Simulation summary

melt-quenched amorphous InGaZnO4 (quench rate 3 K/ps), O atom (bonded to 2 Ga and 1 Zn; 2.49 Å from the defect) at interstitial H (charge -1; as a hydroxyl; nearest metals Ga at 2.4 Å, Zn at 2.5 Å, Zn at 2.9 Å, Zn at 2.9 Å and Ga at 3.1 Å) by LAK on r²SCAN geometries (remark: such values missed their lab check; a learned potential made the glass; metals trap two of the electrons, and in HSE06 such forms are almost never as stable as charge +1) -> ¹⁷O C_Q 3.93 MHz
a-InGaZnO (In:Ga:Zn = 4:1:1), O atom (bonded to 3 In and 1 Zn at 2.07 to 2.34 Å), defect-free, quenched sample 4 by r²SCAN with semicore states (remark: such values missed their lab check; a learned potential made the glass; the sign means little, as η is near 1) -> ¹⁷O C_Q 3.60 MHz
amorphous Ga2O3, O atom (bonded to 2 Ga at 1.80 to 1.81 Å), defect-free, quenched sample 2 by LAK on r²SCAN geometries (remark: such values missed their lab check; a learned potential made the glass) -> ¹⁷O C_Q -6.35 MHz
amorphous indium-gallium oxide (1:2 In:Ga), O atom (bonded to 3 Ga; 3.47 Å from the defect) at an O vacancy holding two H (charge +2; as one H on metal and a hydroxyl; the missing O was bonded to 4 Ga; nearest metals Ga at 1.8 Å, Ga at 2.0 Å, Ga at 2.2 Å, Ga at 2.2 Å and Ga at 3.3 Å) by LAK on r²SCAN geometries (remark: such values missed their lab check; a learned potential made the glass) -> ¹⁷O C_Q 5.42 MHz